monoclinic ordered In0.25Al0.75As in Cm was studied in GGA-PBEsol, where its a equals 13.55 Å, its b equals 4.087 Å, its unit cell dimension c equals 7.076 Å, its density equals 4.264 g cm⁻³, its mean distance to the closest neighbouring atom equals 2.472 Å and its cell angle beta (conventional cell) equals 100.0 °.

Pt substituting for Fe in FeCo3 in P-6m2 (1 in 9) was studied in GGA-PBEsol, where its a equals 2.471 Å, its unit cell dimension c equals 8.078 Å, its ⟨d⟩ from the doped site to its 12 NNs equals 2.525 Å and its relative change in volume per atom equals 1.540 %.

Within r²SCAN, orthorhombic In2Al2P3As in Pmm2 is found to have an a of 4.057 Å, a b of 8.090 Å and a unit cell dimension c of 5.744 Å.

Within r²SCAN+D3(BJ), Cl replacing S (Cl_S) in trigonal ordered WS0.5Se1.5 in P3m1 (1 in 4) is found to have an a of 3.270 Å, a unit cell dimension c of 12.91 Å, a ⟨d⟩ from the doped site to its 3 NNs of 2.529 Å and a relative change in volume per atom of 0.395 %.

triclinic Ti3CN2 in P-1 was studied in r²SCAN, where its a equals 4.259 Å, its b equals 5.223 Å and its unit cell dimension c equals 6.029 Å.

TaNbW2CN3 in P4mm was studied in DFT-LDA, where its a equals 3.008 Å, its unit cell dimension c equals 9.050 Å, its density equals 14.11 g cm⁻³, its mean distance to the closest neighbouring atom equals 2.154 Å, its average bond length from Nb to its 6 closest atoms equals 2.198 Å and its average bond length from W to its 6 closest atoms equals 2.198 Å.

cubic YHg intermetallic in Pm-3m was studied in r²SCAN, where its a equals 3.706 Å. When it is measured, a = 3.677 Å (CsCl type).

As replacing Ge (As_Ge) (site 2 of 4) in rhombohedral Ge4Si3C in R3m (1 in 16) was studied in GGA-PBEsol, where its a equals 3.783 Å, its unit cell dimension c equals 36.95 Å, its ⟨d⟩ from the doped site to its 4 NNs equals 2.403 Å and its relative change in volume per atom equals 0.107 %.

Cd substituting for In (next to 3 As and 1 Sb) in In2AlSb2As in P3m1 (25% Cd) was studied in GGA-PBEsol, where its a equals 4.382 Å, its unit cell dimension c equals 10.96 Å, its ⟨d⟩ from the doped site to its 4 NNs equals 2.689 Å and its relative change in volume per atom equals -0.804 %.

Within r²SCAN, rhombohedral HgZnSeTe in R3m is found to have an a of 4.350 Å, a unit cell dimension c of 21.21 Å, a density of 6.772 g cm⁻³, a mean distance to the closest neighbouring atom of 2.556 Å and a shortest interatomic contact of 2.440 Å.

Within GGA-PBEsol, O substituting for N in TaZrCN in P4/mmm (1 in 8) is found to have an a of 3.171 Å, a unit cell dimension c of 4.541 Å, a ⟨d⟩ from the doped site to its 6 NNs of 2.338 Å and a relative change in volume per atom of 0.250 %.

Within PBE+D3(BJ), trigonal InGa3Te2Se2 in P3m1 is found to have an a of 3.996 Å and a unit cell dimension c of 16.25 Å.